| Crystal | Case | Functional | Bader charge of N (ground state) [e] | Bader charge of N (with the core hole, counting its charge) [e] | Adsorbate's gain of Bader electrons with the core hole (which overstates the charge transfer) |
|---|---|---|---|---|---|
| bare Ge(100), with buckled dimers (p(2×2)) | N atom (bonded to 3 H, and to Ge of the surface) of intact adsorbed NH3, coverage 0.78 per nm² | r²SCAN on r²SCAN+rVV10 geometries | -1.25 | -1.31 | 0.30 |